DFT results

Crystal; Space group; Method; Remark; ΔH_mix relative to VRu8 (I4/mmm) and VCu8 (I4/mmm) [meV atom⁻¹]
Cu7RuV; Imm2, No. 44; r2SCAN+D3(BJ)-ATM; doubtful: it includes the strain energy of another functional's geometry; 18.14